Simulation summary

With B2GP-PLYP-D3(BJ)//ωB97X-D3(BJ), we obtain for the dissociative (e,2e) reaction of gas-phase SnCl₂I leading to neutral SnCl₂ and the I⁺ ion (remark: not checked against measurements) a thermochemical threshold energy at 0 K of 11.04 eV. With ωB97M-V//ωB97X-D3(BJ), we obtain for the dissociative (e,2e) reaction of gas-phase SbH₂(SiH₃) leading to neutral SbH(SiH₃) and the H⁺ ion (remark: not checked against measurements) a thermochemical threshold energy at 0 K of 16.21 eV.